{"formula": "BaLa2ZnS5", "sg": "I4/mcm, No. 140", "case": "holes", "xc": "r2SCAN + spin-orbit coupling", "Seebeck coefficient at 600 K and a carrier concentration of 1e+18 cm⁻³ [μV K⁻¹]": 640, "Seebeck coefficient at 600 K and a carrier concentration of 1e+19 cm⁻³ [μV K⁻¹]": 443, "Seebeck coefficient at 600 K and a carrier concentration of 1e+20 cm⁻³ [μV K⁻¹]": 254, "Seebeck coefficient at 600 K and a carrier concentration of 1e+21 cm⁻³ [μV K⁻¹]": 96}
{"formula": "Sr2Ge3O8", "sg": "C2/m, No. 12", "case": "electrons", "xc": "r2SCAN + spin-orbit coupling", "Seebeck coefficient at 600 K and a carrier concentration of 1e+18 cm⁻³ [μV K⁻¹]": -460, "Seebeck coefficient at 600 K and a carrier concentration of 1e+19 cm⁻³ [μV K⁻¹]": -266, "Seebeck coefficient at 600 K and a carrier concentration of 1e+20 cm⁻³ [μV K⁻¹]": -102}
{"formula": "Ba2NbN3", "sg": "C2/c", "case": "holes", "xc": "r2SCAN + spin-orbit coupling", "Seebeck coefficient at 600 K and a carrier concentration of 1e+18 cm⁻³ [μV K⁻¹]": 767, "Seebeck coefficient at 600 K and a carrier concentration of 1e+19 cm⁻³ [μV K⁻¹]": 569, "Seebeck coefficient at 600 K and a carrier concentration of 1e+20 cm⁻³ [μV K⁻¹]": 372, "Seebeck coefficient at 600 K and a carrier concentration of 1e+21 cm⁻³ [μV K⁻¹]": 187}
{"formula": "TaNb3V4O20", "sg": "Pm, No. 6", "case": "electrons", "xc": "HSE06 + spin-orbit coupling", "Seebeck coefficient at 600 K and a carrier concentration of 1e+18 cm⁻³ [μV K⁻¹]": -605, "Seebeck coefficient at 600 K and a carrier concentration of 1e+19 cm⁻³ [μV K⁻¹]": -408, "Seebeck coefficient at 600 K and a carrier concentration of 1e+20 cm⁻³ [μV K⁻¹]": -221, "Seebeck coefficient at 600 K and a carrier concentration of 1e+21 cm⁻³ [μV K⁻¹]": -75}
{"formula": "rocksaline MgMoN2", "case": "electrons", "xc": "HSE06 + spin-orbit coupling", "Seebeck coefficient at 600 K and a carrier concentration of 1e+18 cm⁻³ [μV K⁻¹]": -659, "Seebeck coefficient at 600 K and a carrier concentration of 1e+19 cm⁻³ [μV K⁻¹]": -461, "Seebeck coefficient at 600 K and a carrier concentration of 1e+20 cm⁻³ [μV K⁻¹]": -263, "Seebeck coefficient at 600 K and a carrier concentration of 1e+21 cm⁻³ [μV K⁻¹]": -79}
{"formula": "vimsite (CaB2O2(OH)4)", "case": "electrons", "xc": "HSE06 + spin-orbit coupling", "Seebeck coefficient at 600 K and a carrier concentration of 1e+18 cm⁻³ [μV K⁻¹]": -507, "Seebeck coefficient at 600 K and a carrier concentration of 1e+19 cm⁻³ [μV K⁻¹]": -311, "Seebeck coefficient at 600 K and a carrier concentration of 1e+20 cm⁻³ [μV K⁻¹]": -134}
{"formula": "monoclinic ZrO2", "sg": "P2_1/c, No. 14", "case": "holes", "xc": "r2SCAN + spin-orbit coupling", "Seebeck coefficient at 600 K and a carrier concentration of 1e+18 cm⁻³ [μV K⁻¹]": 754, "Seebeck coefficient at 600 K and a carrier concentration of 1e+19 cm⁻³ [μV K⁻¹]": 555, "Seebeck coefficient at 600 K and a carrier concentration of 1e+20 cm⁻³ [μV K⁻¹]": 357, "Seebeck coefficient at 600 K and a carrier concentration of 1e+21 cm⁻³ [μV K⁻¹]": 162}
{"formula": "SrCaTeSe", "sg": "R3m, No. 160", "case": "electrons", "xc": "r2SCAN + spin-orbit coupling", "Seebeck coefficient at 600 K and a carrier concentration of 1e+18 cm⁻³ [μV K⁻¹]": -580, "Seebeck coefficient at 600 K and a carrier concentration of 1e+19 cm⁻³ [μV K⁻¹]": -382, "Seebeck coefficient at 600 K and a carrier concentration of 1e+20 cm⁻³ [μV K⁻¹]": -194, "Seebeck coefficient at 600 K and a carrier concentration of 1e+21 cm⁻³ [μV K⁻¹]": -60}
{"formula": "Na3MoO3N", "sg": "Pmn2_1, No. 31", "case": "holes", "xc": "r2SCAN + spin-orbit coupling", "remark": "The holes are so heavy that they may hop rather than move in bands, which the calculation assumes", "Seebeck coefficient at 600 K and a carrier concentration of 1e+18 cm⁻³ [μV K⁻¹]": 883, "Seebeck coefficient at 600 K and a carrier concentration of 1e+19 cm⁻³ [μV K⁻¹]": 685, "Seebeck coefficient at 600 K and a carrier concentration of 1e+20 cm⁻³ [μV K⁻¹]": 486, "Seebeck coefficient at 600 K and a carrier concentration of 1e+21 cm⁻³ [μV K⁻¹]": 288}
{"formula": "Ga3AsS3", "sg": "Cm", "case": "electrons", "xc": "r2SCAN + spin-orbit coupling", "Seebeck coefficient at 600 K and a carrier concentration of 1e+18 cm⁻³ [μV K⁻¹]": -419, "Seebeck coefficient at 600 K and a carrier concentration of 1e+19 cm⁻³ [μV K⁻¹]": -238, "Seebeck coefficient at 600 K and a carrier concentration of 1e+20 cm⁻³ [μV K⁻¹]": -116}
{"formula": "AgCd2InS4", "sg": "I-42m, No. 121", "case": "holes", "xc": "r2SCAN + spin-orbit coupling", "remark": "The undoped crystal's own electrons and holes change the coefficient by 10 μV/K or more up to 10¹⁸ per cm³ at 900 K, and the second set's often at heavier doping and lower temperature too. Those values hang on the gap, and on giving electrons and holes the same relaxation time. r2SCAN usually makes a gap too narrow. HSE06 gives these bands a gap of 1.77 eV", "Seebeck coefficient at 600 K and a carrier concentration of 1e+18 cm⁻³ [μV K⁻¹]": 679, "Seebeck coefficient at 600 K and a carrier concentration of 1e+19 cm⁻³ [μV K⁻¹]": 481, "Seebeck coefficient at 600 K and a carrier concentration of 1e+20 cm⁻³ [μV K⁻¹]": 293, "Seebeck coefficient at 600 K and a carrier concentration of 1e+21 cm⁻³ [μV K⁻¹]": 136}
{"formula": "BaMgZn2F8", "sg": "P-1, No. 2", "case": "electrons", "xc": "r2SCAN + spin-orbit coupling", "Seebeck coefficient at 600 K and a carrier concentration of 1e+18 cm⁻³ [μV K⁻¹]": -508, "Seebeck coefficient at 600 K and a carrier concentration of 1e+19 cm⁻³ [μV K⁻¹]": -312, "Seebeck coefficient at 600 K and a carrier concentration of 1e+20 cm⁻³ [μV K⁻¹]": -134}
{"formula": "NaSnP", "sg": "P63mc", "case": "holes", "xc": "r2SCAN + spin-orbit coupling", "remark": "The undoped crystal's own electrons and holes change the coefficient by 10 μV/K or more up to 10¹⁹ per cm³ at 900 K, and the second set's often at heavier doping and lower temperature too. Those values hang on the gap, and on giving electrons and holes the same relaxation time. r2SCAN usually makes a gap too narrow. HSE06 gives these bands a gap of 1.04 eV", "Seebeck coefficient at 600 K and a carrier concentration of 1e+18 cm⁻³ [μV K⁻¹]": 628, "Seebeck coefficient at 600 K and a carrier concentration of 1e+19 cm⁻³ [μV K⁻¹]": 432, "Seebeck coefficient at 600 K and a carrier concentration of 1e+20 cm⁻³ [μV K⁻¹]": 235, "Seebeck coefficient at 600 K and a carrier concentration of 1e+21 cm⁻³ [μV K⁻¹]": 63}
{"formula": "YAl2N3", "sg": "Cmc2_1, No. 36", "case": "electrons", "xc": "r2SCAN + spin-orbit coupling", "Seebeck coefficient at 600 K and a carrier concentration of 1e+18 cm⁻³ [μV K⁻¹]": -537, "Seebeck coefficient at 600 K and a carrier concentration of 1e+19 cm⁻³ [μV K⁻¹]": -340, "Seebeck coefficient at 600 K and a carrier concentration of 1e+20 cm⁻³ [μV K⁻¹]": -158, "Seebeck coefficient at 600 K and a carrier concentration of 1e+21 cm⁻³ [μV K⁻¹]": -51}
{"formula": "ZnBeTe2", "sg": "P-4m2, No. 115", "case": "electrons", "xc": "HSE06 + spin-orbit coupling", "Seebeck coefficient at 600 K and a carrier concentration of 1e+18 cm⁻³ [μV K⁻¹]": -478, "Seebeck coefficient at 600 K and a carrier concentration of 1e+19 cm⁻³ [μV K⁻¹]": -290, "Seebeck coefficient at 600 K and a carrier concentration of 1e+20 cm⁻³ [μV K⁻¹]": -166, "Seebeck coefficient at 600 K and a carrier concentration of 1e+21 cm⁻³ [μV K⁻¹]": -91}
{"formula": "L12 TiPt3", "sg": "Pm-3m", "case": "holes", "xc": "HSE06 + spin-orbit coupling", "Seebeck coefficient at 600 K and a carrier concentration of 1e+18 cm⁻³ [μV K⁻¹]": -32, "Seebeck coefficient at 600 K and a carrier concentration of 1e+19 cm⁻³ [μV K⁻¹]": -32, "Seebeck coefficient at 600 K and a carrier concentration of 1e+20 cm⁻³ [μV K⁻¹]": -30, "Seebeck coefficient at 600 K and a carrier concentration of 1e+21 cm⁻³ [μV K⁻¹]": 5}